DFT results

crystal; symmetry; theory; remark; maximum magnetic moment on an individual atom [μ_B]; magnetisation μ0M [T]; magnitude of the spin polarisation of the Fermi-level density of states [%]; ferromagnetic stabilization energy relative to the lowest competing magnetic order [meV per magnetic atom]
orthorhombic MoRuP; -; r2SCAN; -; 0.49; 0.00; 0.0; -8
Gd3Pt4; R-3; r2SCAN; the magnetic order is undecided; 7.03; 1.70; 29; 3